DFT results

We ran TASK on the (110) facet of KHgTlTe in No. 216 (d<sub>slab</sub> = 11.3 Å) (remark: doubtful: the cells may differ in a second way, such as a distortion that only some of them made, so their differences needn't come from the stated change) and found that its ionization potential (IP) is 3.68 eV.

We ran DFT (PBEsol) on ScCu<sub>2</sub>AlGa<sub>2</sub> in No. 66 and found that its atomic volume is 15.2 Å³/atom.

We ran DFT (LDA) on aluminum-site silicon (SiAl) (site 2 of 2) in Ga<sub>3</sub>Al<sub>2</sub>P<sub>2</sub>As<sub>3</sub> in No. 8 (1-in-6 replacement) (remark: doubtful: it includes the strain energy of another functional's geometry) and found that its substitution energy is 1.79 eV.

When HfMo11Ge4 in C2 (middle pair) is calculated with r²SCAN+SOC, the electronic density of states near the Fermi level (within about 0.4 eV) is 0.462 states/eV per atom.